Computed values

r²SCAN predicts that Pb8Sn2SeS5Te4 (Amm2) (remark: doubtful: the cell and its end members may not have kept one structure) has a ΔH_mix relative to Pb₄SnSe₃Te₂ (I4mm) and Pb₄SnS₃Te₂ (I4mm) of 4.577 meV per atom.